CoNi2Zn (P4/mmm)
functional: r2SCAN+rVV10
remark: doubtful: it relaxed to a cell whose proportions differ from the given one's by over 8%
bulk modulus: 191 GPa

AlScIn2O6 (#12)
functional: DFT (PBEsol)
bulk modulus: 179 GPa